Computed values

DFT (r2SCAN) gives La$_{32}$AsN$_{31}$ (space group Pm-3m, No. 221) a volume of 19 Å³/atom.
DFT (r2SCAN) gives Pb$_7$CuSn$_{24}$Te$_{32}$ (space group R3m, No. 160) a shear modulus of 18 GPa and a Young's modulus of 44 GPa.